Calculated properties

orthorhombic YSeI [No. 59], -1% biaxial strain in the (001) plane by optB88-vdW -> calculated bandgap 2.08 eV
monoclinic Cs4H4TeS3 [No. 8] by MS1 (remark: doubtful: it includes the strain energy of another functional's geometry) -> E_f -0.68 eV/atom